Simulation summary

Ba2SrB2O6 (R-3m), Ga_B defect, 1/8 substitution by r²SCAN => a 5.594 angstrom, lattice parameter c 18.67 angstrom, ⟨dNN⟩ (dopant site, 3-fold coordination) 1.752 angstrom, relative change in mean atomic volume 2.064 %
BaAg2BiAs (P4/nmm), (100) surface, 7.0 Å film by HSE06 => E_vac − EF 4.26 eV
palmierite-type Sr3V2O8, Sc_Sr defect (6-fold site), 1/12 substitution by HSE06 (remark: doubtful: it includes the strain energy of another functional's geometry) => ΔE_sub 1.91 eV
calcium ruthenium germanide (Ca3Ru4Ge4) (I-43m) by BEEF-vdW => average DOS within approximately ±0.4 eV of the Fermi level 0.533 states/eV per atom
intermetallic AgCu4Sn (F-43m), neutral V_Ag defect, relative to the pure elements, supercell of 24 atoms by MS-PBEl (remark: doubtful: it includes the strain energy of another functional's geometry) => formation energy E_f 0.90 eV
W3MoGe2Si6 (C2/m), Ga_Si defect (next to 3 Mo, 5 Si and 2 W), 1/18 substitution by PET-OMat-S (machine-learned potential) => ΔE_sub 0.56 eV
Cd3STe2(11-20) surface (P3m1), slab thickness = 6.6 Å by WC => E_vac − E_VBM 5.39 eV
silver lead manganese chloride (Ag2PbMnCl6) (R-3) by HSE06 => calculated band gap Eg 4.08 eV
BeHg3Te2S2 (Cmm2) by SevenNet-0 (machine-learned potential) => formation energy -0.24 eV per atom
hafnium tin platinum sulfide (HfSnPtS6), Bi_Pt defect in a sheet, 1/4 substitution by r²SCAN => E_vac − EF 6.50 eV
In5NP4 (I-4), neutral V_In defect (next to 1 N), relative to the pure elements, supercell of 30 atoms by r2SCAN+rVV10 (remark: doubtful: it includes the strain energy of another functional's geometry) => formation energy E_f 3.68 eV
cesium copper fluoride (Cs3CuF6) (P-1), neutral V_F defect (site 3 of 3), 30 atoms/cell by r2SCAN+D4 => total spin magnetic moment of the cell 5 μ_B, largest on-site spin moment 1.219 μ_B
intermetallic Sr2Ag3Zn (Fmmm), Na_Sr defect (next to 8 Ag and 4 Zn), 1/12 substitution by r²SCAN => a 8.325 angstrom, unit-cell parameter b 9.303 angstrom, lattice parameter c 16.16 angstrom, ⟨dNN⟩ (dopant site, 12-fold coordination) 3.343 angstrom, relative change in mean atomic volume -1.042 %
intermetallic NbCo5(100) surface (Cmmm), slab thickness = 5.3 Å by r²SCAN => calculated band gap Eg 0.00 eV
magnesium copper aluminum germanide (Mg3CuAl3Ge2) (P31m) by HSE06 => average DOS within approximately ±0.4 eV of the Fermi level 0.225 states/eV per atom
zirconium titanium carbide (Zr5TiC6) (P-1) by r2SCAN+SOC => average DOS within approximately ±0.4 eV of the Fermi level 0.138 states/eV per atom
silver cadmium mercury bromide (Ag4CdHgBr8) (Amm2) by PET-OMAD-S (machine-learned potential) => speed of sound (shear waves, polycrystal) 0.828 km/s, θD from elastic constants 88.07 K
BaFe2P2O8 (R-3), Sn_P defect, x_Sn = 25% by vdW-DF-cx => total spin magnetic moment of the cell 17 μ_B, largest on-site spin moment 3.775 μ_B
BaSr8Ca4 (I4/m) by HSE06 => average DOS within approximately ±0.4 eV of the Fermi level 1.018 states/eV per atom
SmScGe (I4/mmm) by MACE-MPA-0 (machine-learned potential) => volume per atom 24.2 Å³ per atom
intermetallic Ir3Zn2 (R-3m) by r²SCAN => average DOS within approximately ±0.4 eV of the Fermi level 0.648 states/eV per atom
BiVO4 (C2), Pb substituting for Bi, 1 in 4 by PBEsol (remark: doubtful: it relaxed to a cell whose proportions differ from the given one's by over 8%) => total spin magnetic moment of the cell 0.613 μ_B, largest on-site spin moment 0.057 μ_B
thortveitite (Sc2Si2O7) (C2/m), Cr_Si defect, 1/8 substitution by r²SCAN => total spin magnetic moment of the cell 2 μ_B
Zr4CN (F222) by MACE-MPA-0 (machine-learned potential) => volume per atom 16.7 Å³ per atom
intermetallic V2MoPd, (110) slab, thickness ≈ 11 Å, Pt substituted for the outermost Pd by r²SCAN => E_vac − EF 4.64 eV
intermetallic Fe4Pd5 (I4/mmm) by GAM => net spin moment 1.52 μ_B/atom
tantalum germanide (Ta2Ge) (I4/mcm), (101) slab, slab thickness = 4.0 Å by r2SCAN+D3(BJ) => E_vac − EF 4.31 eV
In2Ga5P2As5 (P1), Cd_In defect (next to 4 As), 1/4 substitution by PBEsol (remark: doubtful) => ΔE_sub 0.64 eV
intermetallic V2Pt3Pd (Cmmm) by PBEsol => lowest zone-center optical phonon frequency (negative if imaginary) 96.93 cm⁻¹
Cr2B (I4/mcm), Cl substituting for B, 1 in 8 by r²SCAN => ΔE_sub 4.50 eV
Sc2Co6B (Fm-3m), neutral Co vacancy, 36-atom cell, from the pure elements by HSE06 (remark: doubtful: it includes the strain energy of another functional's geometry) => formation energy E_f -9.32 eV
CaO2, (001) film, about 14 Å thick, with Mg for the outermost Ca by PBEsol => nearest-neighbor distance averaged over all atoms 1.751 angstrom, separation of the outermost nuclei along the surface normal 11.22 angstrom, first-neighbor distance from a substitutional site to the film's host atoms 2.094 angstrom